First-principles data

According to r2SCAN+rVV10, a free-standing (111) film of 2 cation layers cut from polar orthorhombic (Pca21) HfO2 (polar axis c, with 1 × (OH⁻ added on the positive face and H⁺ added on the negative face) per 45 Å² cell) (remark: not checked against measurements) has a surface stress along the cell's 7.11 Å edge (positive if tensile) of 3.86 N/m, a surface stress perpendicular to the cell's 7.11 Å edge (positive if tensile) of 3.06 N/m and a magnitude of the shear surface stress along the cell's 7.11 Å edge of 0.15 N/m.